Computed values

r²SCAN gives bulk diffusion of Pd in fcc Ir (remark: this method missed its lab check) a migration barrier of the pair of substitutional Pd and a vacancy on Ir sites of 2.60 eV.